compound, symmetry, system, method, remark, result
an extra K atom in amorphous ZrO2, -, "charge +1, mean over cells", RPA on r2SCAN's orbitals, not checked against measurements; a learned potential made the glass; a lower path may be missing; from 1 of 3 cells, "change in the 10 Å migration barrier from the lowest site, relative to r2SCAN -0.13 eV"
"trisilylamine adsorbed on fluorinated β-Ga2O3(010), with 2.9 terminal F and 8.7 bridging F per nm²", -, "coverage 0.73 per nm², reacted: split into Si3NH8F (with F from the surface, on Ga) and H (on Ga), 1 Si-H bond opened", HSE06-D3//r2SCAN+rVV10, "not checked against measurements; the surface is metastable, as it has a lower form; other products may be lower", energy change on reactive adsorption of the gas-phase molecule (negative if exothermic) -1.89 eV
a free-standing (10-10) film of 6 cation layers cut from wurtzite (P63mc) GaN, -, "2×1 cell, with 1 H2O taken up on each face per 33 Å² cell", PBEsol on r2SCAN+rVV10 geometries, not checked against measurements; sensitive to the arrangement of H, magnitude of the vacuum potential step across the slab 0.00 eV
OZn, P63mc, "WZ, (11-20)[0001] shear loading, other σ_ij = 0", r2SCAN meta-GGA, -, shear modulus G at small strain 39 GPa
aqueous oxidation of the Si-Si bond of Si(SiH3)(OH)2-SiH3 (a cluster model of silicon) by peracetic acid with HF, -, "3 extra waters included explicitly, relative to the preassociated etchant at 1 M, multistep oxidation path", PBE0-D3(BJ)/SMD//B3LYP-D4, this method missed its lab check; the change with temperature is unreliable, "log₁₀(k_TST/s⁻¹) per bond (80 °C, [preassociated etchant] = 1 M) 1.4"
Al(CH3)3 adsorbed on Al-terminated θ-CuAl2(001) precovered with 1.6 acac per nm², -, "1.83 nm² cell, acac: acetylacetonate", rev-vdW-DF2, this method missed its lab check on clean surfaces; the surface itself rearranges; the clean surface's cell may differ in width; it binds differently on the clean surface, ΔE_ads relative to the clean surface (positive = weaker adsorption) -0.06 eV
reaction Ru(acac)2(CO)2(g) + 2 CH3OH(g) → Ru(s) + 9/2 C2H4(g) + 3 CO2(g) + 2 HCHO(g), -, acac: acetylacetonate, ωB97M-V with measured sublimation enthalpies, this method missed its lab check, Δ_rH(298 K) 3.37 eV
gas-phase unimolecular decomposition of the CF3CH2CHF2 cation to CHF2CHCF3 + H⁺, -, "parent molecule: 1,1,1,3,3-pentafluoropropane", ωB97M-V//ωB97X-D3(BJ), not checked against measurements; the ion is at best metastable, D(0 K) 5.92 eV
"amorphous Si28B6P4O75 (BPSG, 3 B : 2 P : 14 Si)", -, "one Ne atom, at one cell's bottleneck, in a ring of 5 Si, 3 B, 1 P and 9 O atoms, centred 1.92 Å from the nearest atom of the undisturbed glass, closest contact Ne to B 2.30 Å, at the transition state", r2SCAN+rVV10, "the glass is a bond-switching model; the top is approximate, as no saddle converged", harmonic wavenumber ν̃ of the highest-frequency guest mode in a rigid glass matrix 290 1/cm; harmonic vibrational frequency of the guest's 2nd highest mode with the glass atoms frozen 190 1/cm
the reaction HCl* + O* → OH* + Cl* on Al/Co-terminated CoAl(110), -, -, harmonic transition-state theory on RPBE//rev-vdW-DF2, -, "log10 of the site-normalized forward rate constant in s⁻¹ at unit coverages, 200 °C 9.8; log10 of the site-normalized forward rate constant in s⁻¹ at unit coverages, 300 °C 10.1; log10 of the site-normalized forward rate constant in s⁻¹ at unit coverages, 400 °C 10.4; log10 of the reverse reaction rate per site in s⁻¹ at unit coverages and 300 °C 3.7"
gaseous HfHF, -, name: fluorohydridohafnium, ωB97X-D3(BJ), -, Hf partial atomic charge (Hirshfeld) 0.47 e; H partial atomic charge (Hirshfeld) -0.20 e; F partial atomic charge (Hirshfeld) -0.27 e
P21/c ZrO2 with 6.25% of the cations replaced by Y and 6.25% by Nb, -, "in-plane lattice fixed to the polar phase's (001) plane at 0% biaxial strain, most stable orientation of this phase, one Zr28Y2Nb2O64 special quasirandom structure", r2SCAN+rVV10, -, mean atomic charge of Y from Bader analysis 2.24 e; mean atomic charge of Zr from Bader analysis 2.68 e; mean atomic charge of Nb from Bader analysis 2.88 e; mean atomic charge of O from Bader analysis -1.33 e